We ran DFT-r2SCAN on WCu4 (I4/mmm) and found that its electron-phonon resistivity at 300 K is 8 μΩ-cm.
When magnesium lutetium oxide (MgLu3O) (Pmmm, no. 47) is calculated with DFT-PBEsol, the electron-phonon resistivity at 300 K is 33 μΩ-cm.
We ran DFT-PBEsol on GeSnSr2Zn2 (P-6m2, no. 187) (in the Ba2Zn2GeSn lattice) and found that its electron-phonon resistivity at 300 K is 85 μΩ-cm.
We ran DFT-PBEsol on TiNiGe (P-62m) (on the lattice of TiPdGe) (remark: doubtful) and found that its electron-phonon resistivity at 300 K is 264 μΩ-cm.
When TiVInC (P-6m2) is calculated with DFT-PBEsol, the electron-phonon resistivity at 300 K is 42 μΩ-cm.
When BaPd2Al3 (P6/mmm) (on the lattice of BaCu2Al3) is calculated with DFT-PBEsol, the electron-phonon resistivity at 300 K is 35 μΩ-cm.
When intermetallic HfPtZn (Cmcm, no. 63) is calculated with DFT-r2SCAN, the electron-phonon resistivity at 300 K is 34 μΩ-cm.
When intermetallic Ti4TaMo3Al2 (P4mm, no. 99) is calculated with DFT-PBEsol, the electron-phonon resistivity at 300 K is 38 μΩ-cm.
We ran DFT-PBEsol on intermetallic RuRh2Ag (P4/mmm, no. 123) and found that its electron-phonon resistivity at 300 K is 10 μΩ-cm.
We ran DFT-PBEsol on intermetallic LaYPtPd (Amm2, no. 38) and found that its electron-phonon resistivity at 300 K is 20 μΩ-cm.
We ran DFT-PBEsol on CHf4In2O (P-3m1, no. 164) (in the Ti4In2CO lattice) and found that its electron-phonon resistivity at 300 K is 48 μΩ-cm.
When intermetallic ScZrMo4 (F-43m, no. 216) is calculated with DFT-r2SCAN, the electron-phonon resistivity at 300 K is 20 μΩ-cm.
We ran DFT-PBEsol on tantalum tungsten molybdenum arsenide (Ta2WMoAs4) (Amm2, no. 38) and found that its electron-phonon resistivity at 300 K is 18 μΩ-cm.
When Nb4B2SnSb (P-6m2) is calculated with DFT-PBEsol, the electron-phonon resistivity at 300 K is 22 μΩ-cm.
We ran DFT-r2SCAN on intermetallic ZrCdCu (P-6m2, no. 187) and found that its electron-phonon resistivity at 300 K is 50 μΩ-cm.
We ran DFT-PBEsol on Pt7Al (Fm-3m) (on the lattice of Ir7Al) and found that its electron-phonon resistivity at 300 K is 10 μΩ-cm.
We ran DFT-PBEsol on Au4AgIn (C2/m) and found that its electron-phonon resistivity at 300 K is 7 μΩ-cm.
When intermetallic WMoPt2 (Pmm2, no. 25) is calculated with DFT-PBEsol, the electron-phonon resistivity at 300 K is 20 μΩ-cm.
In experiments on unstrained NiSi (Pnma), the resistivity is 10.5 μΩ cm (298 K). When NiSi (Pmmn) (on the lattice of NiAl) is calculated with DFT-PBEsol, the electron-phonon resistivity at 300 K is 13 μΩ-cm.
When CaPt6B2 (P6/mmm) is calculated with DFT-r2SCAN, the electron-phonon resistivity at 300 K is 8 μΩ-cm.
We ran DFT-r2SCAN on titanium niobium carbide (TiNbC) (I41md, no. 109) (in the TiVC lattice) and found that its electron-phonon resistivity at 300 K is 39 μΩ-cm.
When Ca3ZnAl3Sn2 (P-62m) is calculated with DFT-PBEsol, the electron-phonon resistivity at 300 K is 40 μΩ-cm.
When intermetallic Li2MgGa (Fm-3m, no. 225) is calculated with DFT-r2SCAN, the electron-phonon resistivity at 300 K is 11 μΩ-cm.
When MoTa3Nb2C3 (P3m1) is calculated with DFT-r2SCAN, the electron-phonon resistivity at 300 K is 19 μΩ-cm.